First-principles data

Crystal	Case	Theory	Remark	Result
β-Si3N4	gold incorporated on the silicon sublattice (Au_Si), total magnetization (μB): 0 for q = -1, 1 for q = -2, metastable minimum for q = -2	HSE06	the spin is unsure; such values missed their lab check	Franck–Condon energy E_FC in final charge state -1, from the ground-state geometry of initial charge state -2 0.63 eV; dimensionless Huang–Rhys coupling constant S for the defect relaxing in charge state -1 from its charge -2 geometry 13; ħΩ (charge -1, -1/-2 configuration coordinate) 38 meV; Franck–Condon energy E_FC in final charge state -2, from the ground-state geometry of initial charge state -1 0.62 eV; dimensionless Huang–Rhys coupling constant S for the defect relaxing in charge state -2 from its charge -1 geometry 13; ħΩ (charge -2, -1/-2 configuration coordinate) 37 meV
amorphous gallium zinc oxide with an atomic Ga:Zn ratio of 5:1	Ga atom (neighbours O at 1.83, 1.84 and 1.92 Å; H at 1.55 Å; nearest metal Ga at 3.03 Å; 1.55 Å from the defect) at an O vacancy holding one H (charge 0; as H on metal; the missing O was bonded to 3 Ga; nearest metals Ga at 1.9 Å, Ga at 1.9 Å, Ga at 2.0 Å, Ga at 3.6 Å and Zn at 3.7 Å)	LAK on r²SCAN geometries	not checked against measurements; a learned potential made the glass; the isotropic part lacks core polarization; this form is never the stable one in HSE06	⁶⁹Ga isotropic HFC constant 204 MHz; ⁶⁹Ga principal HFCC (smallest in magnitude) 191 MHz; ⁶⁹Ga HFC tensor principal value of intermediate magnitude 192 MHz; ⁶⁹Ga HFC tensor principal value of greatest magnitude 228 MHz